Computed values

| crystal | symmetry | theory | K–neighbour distance averaged over the 20 closest atoms [angstrom] |
|---|---|---|---|
| ordered K0.5Rb0.5Co2Se2 | Cmmm, no. 65 | DFT (PBEsol) | 3.646 |